First-principles data

| Formula | Space group | System | Method | Remark | Result | measured |
|---|---|---|---|---|---|---|
| SrZn2Al5 | Immm | - | HSE03 | doubtful | DOS within ~0.4 eV of E$_{F}$ 0.235 states/eV per atom | - |
| BaCu$_{4}$P$_{2}$ | C2/m | (110) face, 11.4 Å thick | LDA | - | specific surface energy 1.3 J m-2 | - |
| AgTaO$_{3}$ | Pm$\bar{3}$m | - | r2SCAN | - | calculated band gap E$_{g}$ 2.4 eV | - |
| Sc$_{3}$SiSe | P2$_{1}$/m | - | PBEsol | - | compression modulus 77 GPa | - |
| CdHg$_{4}$ZnS$_{6}$ | Cm | neutral Zn self-interstitial, 36-site supercell | HSE06 | - | calculated largest eigenvalue gap in the neighborhood of the Fermi level 0.985 eV; calculated electronic gap between occupied and empty levels 0.000 eV | - |
| SrMnZrN3 | P21/m | - | HISS | - | calculated band gap E$_{g}$ 0.0 eV | - |
| Co$_{9}$Ag$_{7}$ | P3m1 | Ni atom occupying a Co lattice site (site 8 of 9), x_Ni = 3.7% | r2SCAN | - | DOS within ~0.4 eV of E$_{F}$ 0.661 states/eV per atom; spin polarisation in the vicinity of the Fermi level -60.05 %; total magnetic moment per cell 49.33 Bohr magnetons; largest atomic spin magnetic moment 1.995 Bohr magnetons | - |
| NiAgAl$_{3}$ | I4mm | - | LDA | - | DOS within ~0.4 eV of E$_{F}$ 0.423 states/eV per atom | - |
| Ti2W | I4/mmm | - | r²SCAN+SOC | - | DOS within ~0.2 eV of E$_{F}$ 1.599 states/eV per atom; average electron speed at the Fermi level 2.602 10⁵ m/s | - |
| TiNbGaAl | Pmmm | Zr atom occupying a Ti lattice site, sublattice concentration 1/8 | r2SCAN | - | lattice parameter a 3.932 Å; lattice parameter b 4.032 Å; lattice parameter c 4.090 Å; mean dopant-site bond length (CN = 12) 2.889 Å; volumetric strain based on volume per atom 1.303 % | - |
| InBi$_{4}$Te$_{7}$ | P$\bar{3}$m1 | W atom occupying a Bi lattice site (site 1 of 2), x_W = 8.33% | optB88-vdW | - | DOS within ~0.4 eV of E$_{F}$ 0.201 states/eV per atom | - |
| BaTiN2 | P4/nmm | neutral Ti vacancy, 32-atom cell | DD-RSH-CAM | doubtful: the moment doesn't fit the electron count, so bands are partly filled on this k-mesh | calculated largest eigenvalue gap in the neighborhood of the Fermi level 1.633 eV; calculated electronic gap between occupied and empty levels 0.000 eV; total magnetic moment per cell 2.5 Bohr magnetons; largest atomic spin magnetic moment 0.868 Bohr magnetons | - |
| Ba$_{7}$Bi$_{3}$O$_{2}$ | I4/mmm | Sn atom occupying a Bi lattice site (9-fold site), sublattice concentration 1/6 | r2SCAN | - | lattice parameter a 5.358 Å; lattice parameter c 29.96 Å; mean dopant-site bond length (CN = 9) 3.691 Å; volumetric strain based on volume per atom 0.805 % | - |
| LaCu$_{2}$O$_{4}$ | I4$_{1}$/a | neutral He interstitial defect, 28-site supercell | PBEsol+DMFT | - | largest instantaneous d-shell magnetic moment 0.899 Bohr magnetons | - |
| MnSn$_{2}$O$_{2}$Cl$_{2}$ | C2/m | two-dimensional structure, layer count 2 | HSE06 | not the ground state | calculated band gap E$_{g}$ 2.9 eV | - |
| A15 V$_{3}$Al | - | Be atom occupying an Al lattice site, sublattice concentration 1/8 | HSE06 | doubtful: it includes the strain energy of another functional's geometry | substitution energy E$_{sub}$ 0.5 eV | - |
| Nb2Ru4LiIn | P4/mmm | - | PET-MAD-S 1.6 (machine-learned potential) | - | average volume per atom 15 Å³/atom | - |
| WB$_{2}$ | R$\bar{3}$m | (11$\bar{2}$0) face, 4.5 Å thick | PBEsol | - | DOS within ~0.2 eV of E$_{F}$ 0.178 states/eV per atom | - |
| MgPSe$_{3}$ | - | Bi atom occupying a Se lattice site in a sheet, sublattice concentration 1/24 | SCAN+rVV10 | doubtful | calculated largest eigenvalue gap in the neighborhood of the Fermi level 1.077 eV | - |
| LiSr$_{4}$B$_{3}$N$_{6}$ | Im$\bar{3}$m | - | HSE06 | - | lattice parameter a 7.450 Å; density 3.806 g/cm3; ⟨d$_{NN}$⟩ 1.798 Å; mean interatomic distance between strontium and its 6 nearest neighbouring atoms 2.686 Å | a = 7.456 Å (cubic), density 3.797 g/cm³ (cubic, X-ray density) |
| MgAu$_{5}$Al | P4/mmm | Cu atom occupying an Au lattice site (12-fold site), sublattice concentration 1/20 | PBEsol | - | DOS within ~0.4 eV of E$_{F}$ 0.294 states/eV per atom | - |
| HfTiNbSn | P4mm | - | r²SCAN+SOC | - | DOS within ~0.2 eV of E$_{F}$ 0.650 states/eV per atom; average electron speed at the Fermi level 3.886 10⁵ m/s | - |
| scheelite-type CaMoO$_{4}$ | - | Pb atom occupying a Mo lattice site, sublattice concentration 1/8 | LDA | doubtful: it includes the strain energy of another functional's geometry | substitution energy E$_{sub}$ 9.6 eV | - |
| CaPd$_{3}$Si$_{2}$ | Imm2 | As atom occupying a Si lattice site (site 2 of 2), sublattice concentration 1/12 | MACE-MPA-0 (machine-learned potential) | - | substitution energy E$_{sub}$ 0.4 eV | - |